Calculated properties

Formula; Space group; System; Method; Remark; Result
ZrSnSe₄; #12; -; r²SCAN+D3(BJ); -; E_f -0.9 eV atom⁻¹
Hf₂RuAl₃; #166; neutral C at an interstitial site, 24 atoms per supercell, pure elements as reference; DFT-LDA; doubtful: it includes the strain energy of another functional's geometry; E_form 0.8 eV
Sc3Mo4; I4/mmm; (100) surface, 4.8 Å film; DFT (PBEsol); -; electronic density of states near the Fermi level (within about 0.2 eV) 1.540 states/eV per atom
Y₃Sc₂AlN₆; #12; -; r²SCAN+rVV10; doubtful; average electron effective mass 0.26 mₑ
Ag2VAsO6; P-1; P substituting for As, 1 in 4; hybrid DFT (HSE06); doubtful: it includes the strain energy of another functional's geometry; substitutional energy -3.9 eV
Sr₃NbFe₂O₉; #164; neutral Nb on the Sr site (site 2 of 2), 45-site supercell; DFT (r2SCAN); -; "electronic density of states near the Fermi level (within about 0.4 eV) 0.070 states/eV per atom; spin polarisation near the Fermi level -30.60 %; net spin magnetic moment per cell 30 μ_B; highest spin magnetic moment among all atomic sites 4.073 μ_B"
MoSSe; -; sheet; HISS; doubtful; ionization potential 6.7 eV
Sn₃Ge₈Si; #25; Al at the Ge position (site 5 of 8), substitution level 1/16; DFT (r2SCAN); -; "unit cell dimension a 4.114 angstrom; length of lattice vector b 4.164 angstrom; lattice constant c 17.87 angstrom; average bond length at the dopant site (4 nearest neighbors) 2.491 angstrom; ΔV_atom/V_atom 0.060 %"
Hf₅Si₃; #193; Fe at the Hf position (15-fold site), substitution level 1/20; DFT (r2SCAN); -; "unit cell dimension a 7.834 angstrom; lattice constant c 5.490 angstrom; average bond length at the dopant site (15 nearest neighbors) 3.144 angstrom; ΔV_atom/V_atom -0.919 %"
Mg₂NbRh₄In; #123; Au at the Rh position, substitution level 1/16; DFT (r2SCAN); -; electronic density of states near the Fermi level (within about 0.4 eV) 0.427 states/eV per atom
TaPd; #129; Pb at the Pd position, substitution level 1/16; DFT (PBEsol); -; electronic density of states near the Fermi level (within about 0.4 eV) 0.686 states/eV per atom
L12 FePd₃; #221; W at the Fe position, substitution level 1/8; DFT (r2SCAN); -; substitutional energy 0.5 eV
Ag3ScAl2O6; C2/m; -; HSE06+BSE; -; median optical transition energy 5.279 eV
AuAsTe; #29; atomically thin sheet, 1L nanosheet; r²SCAN+D3(BJ); -; cleavage energy Ecl 0.4 J/m^2
InCu2Ga; P4/mmm; -; HISS; -; electronic density of states near the Fermi level (within about 0.4 eV) 0.252 states/eV per atom
AuCu; R-3m; Pt substituting for Au, 1 in 16; optPBE-vdW; doubtful: it includes the strain energy of another functional's geometry; substitutional energy -0.3 eV